First-principles data

DFT (r2SCAN) run on monoclinic Sn4Cu4Lu3 (space group C2/m, #12) finished: magnetic moment per atom = 0.00 μB per atom
DFT (r2SCAN) run on triclinic GaPb2F7 (space group P-1, #2) finished: E_f = -2.72 eV per atom
DFT (r2SCAN) run on orthorhombic PdLaGe (space group Pnma, #62) finished: ρ = 8.01 g/cm^3, energy relative to competing phases = -39 meV per atom, cohesive energy (E_coh) = 4.99 eV per atom, DOS(E_F) = 0.29 per eV per atom
DFT (r2SCAN) run on Lu3HfCN3 (space group R3m) finished: shear modulus G = 155 GPa, modulus of elasticity = 367 GPa
r2SCAN+rVV10 run on orthorhombic Al2Pt2RaLi (space group Cmmm, #65) finished: E_f = -0.65 eV per atom
BEEF-vdW, on RPBE's structures run on orthorhombic RuAcGe2(010) surface (space group Cmcm, #63) finished: CO adsorption energy (BEEF-vdW) = -0.62 eV
DFT (r2SCAN) run on Si: silicon with 1 C, 1 P and 1 H added, and 1 Si removed, in charge state +2, structure edbccf finished: energy relative to the initial configuration = -2.44 eV
DFT (r2SCAN) run on delafossite LuAgO2(01-12) surface finished: VBM depth below vacuum = 5.30 eV
VASP (LAK) run on cation-first AlSb/GaSb interface with GaSb under −2% strain (remark: positive if it keeps its carrier in the second material) finished: ΔE_v = 0.459 eV, CBM offset = 0.118 eV
PET-MAD, by classical dynamics run on rhombohedral Sc2CuKS4 (space group R3m, #160), element: Cu, temperature: 600, vacancies: 0 (remark: an upper limit) finished: log₁₀ of the copper tracer diffusion coefficient D* (or its upper limit) in the pristine crystal at 600 K, from MD with a universal interatomic potential = -5.95 cm²/s, log₁₀ σ_ion of Cu (value or upper limit, 600 K, perfect crystal, uMLIP-MD) = -1.51 S/cm
DFT (r2SCAN) run on monoclinic MoNbAs2S4 (space group P2/m, #10) finished: mean atomic volume = 20.8 Å^3/atom
VASP (PBEsol with hybrid band edges) run on beryllium-doped BP containing 40 mol% BAs, with a dopant concentration of 10^18.92 cm⁻³, after growth in 10^−3 bar of hydrogen at 900 °C and anion share 0.5 followed by annealing at 575 °C finished: log10 hole carrier concentration (cm-3) = 18.77, log10 of the number of compensating elementary charges per cm³ = 13, dopant supersaturation = 0.108 eV
RPBE run on monoclinic niobium diphosphide (NbP2) (space group C2/m, #12), (20-1) slab finished: H adsorption energy (RPBE) = -0.47 eV
r2SCAN+rVV10 run on HgCdGeS4 (space group I-4) finished: magnetic moment per atom = 0.00 μB per atom
Our DFT code (PBE) run on Pt on Ru(0001) finished: centre of gravity of the d band = -2.70 eV, lowest swap energy with the first subsurface layer = 0.61 eV, vertical distance of OH above the scaling line = 0.04 eV, η_ORR = 0.691 V
r2SCAN+U run on BaGd2CoO5 (space group Immm) finished: magnetic moment per atom = 0.00 μB per atom